Calculated properties

formula	symmetry	functional	volume per atom [Å3/atom]
Ge2 Si2 Ta1 Ti1	No. 5	PET-MAD-S 1.6 (machine-learned potential)	15.0